Computed values

DFT (r2SCAN) run on trigonal RbK₂I₃ (P-3m1), neutral antisite Rb on the K sublattice, supercell of 24 atoms finished: average nearest-neighbor outward relaxation at the defect site = 0.069 Å, largest atomic shift in the host crystal = 0.070 Å